Computed values

Compound & Case & Theory & Remark & Gibbs energy change under standard-state conditions at 25 °C [kJ mol⁻¹] \\
\hline
aqueous conversion of [Bi(NH3)5(H2O)2]³⁺ (distorted pentagonal bipyramidal, singlet) to [Bi(NH3)5]³⁺ (square pyramidal, singlet) & stoichiometry completed with H₂O(l) & ωB97M-V/SMD//B3LYP-D4 with no outer waters & not checked against measurements & -8.7 \\
the aqueous conversion of [MoO2(C6H5O)(OH)(H2O)2] (octahedral, singlet, ligand bound by 1 phenolic O) to [MoO2(C6H5O)(OH)(H2O)] (trigonal bipyramidal, singlet, ligand bound by 1 phenolic O) & balanced by liquid water; ligand, in any protonation state: phenolate & ωB97M-V/SMD//B3LYP-D4 with 12 explicit outer waters and a learned potential's vibrations & not checked against measurements; unsure by about 10 kJ/mol & 19.0 \\
aqueous conversion of [La(C2H3O2)(H2O)8]²⁺ (tricapped trigonal prismatic, singlet, ligand bound by 1 carboxyl O) to [La(C2H3O2)(H2O)7]²⁺ (dodecahedral, singlet, ligand bound by 1 carboxyl O) & balanced by liquid water; ligand, in any protonation state: acetate & LC-ωPBE-D3(BJ)/SMD//B3LYP-D4 with no outer waters & not checked against measurements & -0.1 \\
aqueous conversion of [Cd(H2O)7]²⁺ (capped trigonal prismatic, singlet) to [Cd(H2O)5]²⁺ (trigonal bipyramidal, singlet) & stoichiometry completed with H₂O(l) & ωB97M-V/SMD//B3LYP-D4 with no outer waters & not checked against measurements & 10.3 \\
aqueous conversion of [Cu(C7H5O2)(H2O)5]⁺ (octahedral, doublet, ligand bound by 1 carboxyl O) to [Cu(C7H5O2)(H2O)4]⁺ (square pyramidal, doublet, ligand bound by 1 carboxyl O) & balanced by liquid water; ligand, in any protonation state: benzoate & r²SCAN-D4/SMD//B3LYP-D4 with no outer waters & not checked against measurements & 1.3 \\
aqueous conversion of [MoO2(C6H5O3)(OH)(H2O)] (distorted octahedral, singlet, ligand bound by 1 carbonyl O and 1 phenolic O) to [MoO2(C6H5O3)(OH)] (trigonal bipyramidal, singlet, ligand bound by 1 carbonyl O and 1 phenolic O) & balanced by liquid water; ligand, in any protonation state: maltolate & r²SCAN-D4/SMD//B3LYP-D4 with no outer waters & not checked against measurements & 5.7 \\
aqueous conversion of [In(C2HO4)(H2O)6]²⁺ (pentagonal bipyramidal, singlet, ligand bound by 1 carboxyl O, protonated at carboxyl O) to [In(C2HO4)(H2O)4]²⁺ (octahedral, singlet, ligand bound by 2 carboxyl O, protonated at carboxyl O) & balanced by liquid water; ligand, in any protonation state: oxalate & LC-ωPBE-D3(BJ)/SMD//B3LYP-D4 with no outer waters & not checked against measurements & -29.0 \\
the aqueous conversion of [Ga(NO3)(OH)(H2O)4]⁺ (octahedral, singlet, ligand bound by 1 O) to [Ga(NO3)(OH)(H2O)3]⁺ (octahedral, singlet, ligand bound by 2 O) & balanced by liquid water; ligand, in any protonation state: nitrate & PBE0-D3(BJ)/SMD//B3LYP-D4 with no outer waters & not checked against measurements & 1.8 \\